{"compound": "the reaction CH2CHCH2* + O* → CH2CCH2* + OH* on Mo(321)", "method": "RPBE//rev-vdW-DF2", "remark": "not checked against measurements", "surface reaction energy ΔE, each adsorbate in its own cell [eV]": 0.91}
{"compound": "rearranged form of amorphous SiO2 with F", "system": "one impact of a neutral 35 eV Ar atom, incident along the normal, on a line that passes 0.56 Å from F 1.4 Å below the top and 0.92 Å from Si 2.3 Å below the top, slab at 0 K", "method": "r2SCAN molecular dynamics", "remark": "the total energy wasn't well conserved; one trajectory, not a mean; a learned potential made the glass", "largest kinetic energy acquired by a recoiling O atom of the target [eV]": 13.91, "largest kinetic energy acquired by a recoiling Si atom of the target [eV]": 2.42, "largest kinetic energy acquired by a recoiling F atom of the target [eV]": 20.68}
{"compound": "(001)-oriented GaAs with a clean c(4×4)α surface", "system": "reaction GaCH3(g) → GaCH3* (adsorption of a growth species), 1.28 nm² surface cell", "method": "HSE06-D3(BJ)//r2SCAN+rVV10", "remark": "not checked against measurements; a bond of the slab itself opens", "E_ads (negative for exothermic adsorption) [eV]": -2.43}
{"compound": "a-HfO2 with a surface OH coverage of 6.7 per nm²", "system": "reaction C3H9OSi* + H2O → C3H10OSi + OH* at a full inhibitor layer of (diethylamino)trimethylsilane (bound by SiMe3(NEt2) + H* → SiC3H9* + C4H11N; 2.5 per nm²), 1.19 nm² supercell", "method": "optB88-vdW//r2SCAN+rVV10", "remark": "r2SCAN+rVV10 missed its lab check on layers' densities and losses; one patch of a glass that a learned potential made", "ETS − EIS, with the adsorbed state as initial state (IS) [eV]": 0.86, "apparent barrier (transition state vs. separated reactants) [eV]": 0.05, "ΔE_rxn (separated reactants → adsorbed products) [eV]": -0.01, "ΔE_rxn (separated reactants → separated products) [eV]": 0.55, "ΔE_des (gaseous product) [eV]": 0.56}
{"compound": "amorphous InGaZnO4 of low density (5.53 g/cm³)", "system": "O atom (bonded to 2 In and 2 Zn; 3.70 Å from the defect) at an O vacancy (charge +2; the missing O was bonded to 1 Ga and 2 Zn; nearest metals Zn at 2.3 Å, Ga at 2.3 Å, Ga at 3.0 Å, Zn at 3.2 Å and Ga at 3.8 Å)", "method": "r2SCAN", "remark": "not checked against measurements; a learned potential made the glass; includes a lasting rearrangement of the glass; without the cell's charged background, about 0.2 eV higher per unit of positive charge; with the core hole its sign may differ", "initial-state oxygen 1s core-electron binding energy minus its mean value in the film without defects [eV]": 0.22, "initial-state O 1s core-level binding energy shift relative to the same atom in the defect-free structure [eV]": -0.29}
{"compound": "pseudomorphic Pd on clean W-terminated WC(0001)", "method": "RPBE", "remark": "the same calculation in r2SCAN+rVV10 missed its lab check on wetting", "average energy per atom to desorb the whole first monolayer as free atoms [eV]": 4.00}
{"compound": "the reaction C2H5* → CH3* + CH2* on Ru(10-11)", "method": "RPBE//rev-vdW-DF2", "remark": "not checked against measurements", "surface reaction energy ΔE, each adsorbate in its own cell [eV]": -0.31}
{"compound": "Ba-doped anatase TiO2 with 1 Ba on the Ti sublattice and 2 H at interstitial sites per 8 f.u.", "system": "stress-free P1 structure, lowest-energy arrangement identified", "method": "LDA", "remark": "not checked against measurements", "calculated band-gap energy [eV]": 1.9}
{"compound": "interstitial F at the coincidence interface of tetragonal MoSi2(110) with Ti(0001)", "system": "one solute atom per 0.71 nm², with Ti strained 2.8% and 2.5% to fit a 4:9 surface-cell match at 0.1° rotation", "method": "r2SCAN", "remark": "this method missed its lab check; an idealized interface, with no sites tried inside the Ti; the conductor would break within itself first", "ΔW_sep per solute atom (Rice-Wang), solute on the MoSi2 fracture surface, negative for embrittlement [eV]": -0.32, "segregation-induced change in W_sep per unit area (solute staying on the MoSi2 fracture surface) [J m-2]": -0.07}
{"compound": "bixbyite indium oxide", "system": "point defect V(In), charge 0, spin 1/2, on the In site with 6 O at a mean 2.19 Å, about C2 symmetry, nucleus: In with 6 O at 2.11 to 2.22 Å, 4.83 Å from the atom with the most spin, mean of 2 alike", "method": "PBEsol on HSE06 geometries", "quadrupolar coupling constant CQ of ¹¹⁵In [MHz]": -111, "spin-up minus spin-down electron count in the atom's Voronoi cell [electrons]": 0.001}
{"compound": "Si(001)-(2×1):H surface (termination intact outside the sites involved)", "system": "band of the Ge-H stretch of GeH bonded to Ge and two Si (one mode per cell) at the reacting site after the step SiH4(g) → SiH3* + H* (at the two atoms of one dimer (bare Ge and bare Ge)), cell area 2.4 nm²", "method": "r2SCAN+rVV10", "remark": "the product may have lower forms", "harmonic vibrational frequency [cm⁻¹]": 2059, "anharmonic wavenumber estimated from a Morse potential [cm⁻¹]": 1979, "harmonic frequency with H replaced by D [cm⁻¹]": 1466}
{"compound": "gas-phase reaction SbH2(iPr) → SbH + C3H8", "method": "r2SCAN-D4//PBE0-D3(BJ)", "remark": "not checked against measurements; the products need a change of spin", "single-step barrier height in enthalpy at 298 K [kJ/mol]": 162.4}
{"compound": "IrAl", "space_group": "Pm-3m, No. 221", "system": "Ti on Al's site at the antiphase boundary on (110), displacement vector 1/2[1-11], after lateral displacement from the ideal structure", "method": "r2SCAN", "net atomic charge of Ti from Bader analysis, site nearest the fault plane [e]": 1.59, "nearest-neighbor distance of Ti on the site nearest the fault plane [Å]": 2.538, "net atomic charge of Ti from Bader analysis, far from the fault [e]": 1.61, "dNN(Ti) far from the fault [Å]": 2.604, "relaxation volume Ω_rel in the bulk-like region distant from the fault [Å^3]": 3.3}
{"compound": "formation of IrH(SiH3)(acac)(cod) from Ir(acac)(cod) and SiH4 by gas-phase oxidative addition", "system": "acac: acetylacetonate, cod: 1,5-cyclooctadiene", "method": "PBE0-D3(BJ)//ωB97X-D3(BJ)", "remark": "the same calculation in ωB97M-V missed its lab check on activation energies", "enthalpy of activation at 298 K (singlet pathway, from separated reactants) [kJ/mol]": 19.7}
{"compound": "non-crystalline In-Zn oxide of metal composition In:Zn = 1:5", "system": "O atom (bonded to 4 Zn; 3.60 Å from the defect) at an O vacancy holding two H (charge +2; as one H on metal and a hydroxyl; the missing O was bonded to 1 In and 3 Zn; nearest metals Zn at 1.9 Å, Zn at 2.2 Å, In at 2.3 Å, Zn at 2.8 Å and Zn at 3.1 Å)", "method": "HSE06 on r2SCAN geometries", "remark": "such values missed their lab check; a learned potential made the glass", "¹⁷O quadrupole coupling constant (C_Q) [MHz]": 3.50}
{"compound": "Ga–Xe pair (neutral atoms, isolated)", "system": "lowest electronic state identified", "method": "scalar-relativistic r2SCAN", "highest occupied orbital eigenvalue εH at 0.7 Å [eV]": -2.53, "highest occupied orbital eigenvalue εH at 0.8 Å [eV]": -2.38, "highest occupied orbital eigenvalue εH at 0.9 Å [eV]": -2.37, "highest occupied orbital eigenvalue εH at 1 Å [eV]": -2.43, "highest occupied orbital eigenvalue εH at 1.1 Å [eV]": -2.51, "highest occupied orbital eigenvalue εH at 1.2 Å [eV]": -2.58}
{"compound": "gaseous cyclo[CH(SiCl3)CHCHCHCH]", "method": "PBE0-D3(BJ)", "maximum C-C bond length [Å]": 1.49}
{"compound": "sublimation Ga2(mmp)2Cl4(s) → Ga2(mmp)2Cl4(g)", "system": "molecular solid, P21/c, 2 f.u. per primitive cell", "method": "rev-vdW-DF2", "remark": "this method missed its lab check on differences between like compounds; probably too high, as the crystal has no thermal expansion or disorder", "solid-to-vapor entropy change at 1 bar and 298 K [J/(mol K)]": 244}
{"compound": "a-InGaZnO (In:Ga:Zn = 4:2:3)", "system": "In atom (bonded to 6 O at 2.11 to 2.41 Å), sample 6, generated by quenching, no defect introduced", "method": "LAK on r2SCAN geometries", "remark": "such values missed their lab check, which had only other elements; a learned potential made the glass", "quadrupole coupling constant C_Q of ¹¹⁵In [MHz]": 215}
{"compound": "complex of one oxygen vacancy and 2 hydrogen atoms near the a-Al2O3/a-In3GaZn2O8 interface", "system": "2.6 Å deep in a-In3GaZn2O8, measured from interface 1", "method": "r2SCAN", "remark": "one site in one model; a metastable level in HSE06; the glass itself may hold the carrier; the passivant doesn't stay bonded at the defect; includes a wider rearrangement of the stack; the same calculation in HSE06 missed its lab check", "(+3/+2) charge transition level above the a-In3GaZn2O8 VBM [eV]": 0.77}
{"compound": "amorphous Si3N4, surface groups: 4.3 NH2/nm² + 4.3 NH/nm²", "system": "reaction N-H* + Hf(NMe2)4 → N-Hf(NMe2)3* + HNMe2 (Hf(NMe2)4 = tetrakis(dimethylamido)hafnium) at a full inhibitor layer of HCOOH (bound by HCOOH + NH2* → CHO2* + NH3; 4.3 per nm²), 1.16 nm² slab cell, gas phase at 10 Pa", "method": "transition-state theory on rev-vdW-DF2//r2SCAN+rVV10", "remark": "not checked against measurements; an unconfirmed saddle; its edge-sharing tetrahedra may be unusually reactive; one patch of a glass that a learned potential made; the separated products may be too high; the slab has a lower form; with estimated vibrations", "log₁₀ of the net reaction rate per surface site (s⁻¹) at 150 °C, side reactions ignored": -2.6, "log₁₀ of the net reaction rate per surface site (s⁻¹) at 250 °C, side reactions ignored": -3.0, "log₁₀ of the net reaction rate per surface site (s⁻¹) at 350 °C, side reactions ignored": -3.2}
{"compound": "wurtzite ZnO", "space_group": "P63mc", "system": "Ti on Zn's site, charge +2, atom: Zn with 4 O at 1.94 to 2.10 Å, 3.3 Å from the defect", "method": "r2SCAN", "Zn Bader charge q (ground state) [e]": 1.28, "shift in the QTAIM atomic charge of Zn from its value in the defect-free crystal [e]": 0.01}
{"compound": "a-Al2O3 with a surface OH coverage of 7.2 per nm²", "system": "benzaldehyde adsorbed, 1.11 nm² supercell", "method": "transition-state theory on HSE06-D3(BJ)//r2SCAN+rVV10", "remark": "not checked against measurements; one patch of a glass that a learned potential made; the slab has a lower form", "Arrhenius activation energy of molecular desorption at 250 °C [eV]": 1.08, "log10 of the rate coefficient for molecular desorption in s⁻¹ at 150 °C": 4.9, "log10 of the rate coefficient for molecular desorption in s⁻¹ at 250 °C": 7.4, "log10 of the rate coefficient for molecular desorption in s⁻¹ at 350 °C": 9.1, "log10 of the rate coefficient for molecular desorption in s⁻¹ at 450 °C": 10.2}
{"compound": "4H-silicon carbide", "space_group": "P6_3mc, No. 186", "system": "point defect Os(Si), k-type Si site, M = 1 μB (q = +1), M = 0 μB (q = 0), metastable structure at q = 0", "method": "DD-r2SCAN", "remark": "such barriers missed their lab check, and real ones can be far lower", "Eb (Marcus), hole capture, q = 0 [eV]": 1.06}